First-principles data

ε-FeSi-type NiSi, Al atom occupying a Ni lattice site, with 25% aluminum; LDA; density of states within about 0.4 eV of the Fermi level: 0.380 states/eV per atom